DFT results

Y$_5$Mo$_2$O$_{12}$ [C2/m]; PBEsol+DMFT; maximum long-time d-shell magnetic moment in the paramagnetic phase 0.335 Bohr magnetons; max. instantaneous d moment 1.571 Bohr magnetons
C$_5$H$_{12}$Cl$_2$N$_2$Pd [P2$_1$2$_1$2$_1$], at 1.5 GPa; r²SCAN (remark: doubtful); CBM effective mass 4.69 m₀
ScVB2O6 [R-3]; HSE (remark: doubtful); hole conductivity effective mass (directional harmonic mean) 3.412 m₀
Cu$_3$FePdNi$_3$ [P4mm]; HSE (remark: doubtful: the cell isn't fully relaxed); enthalpy of formation -0.05 eV atom⁻¹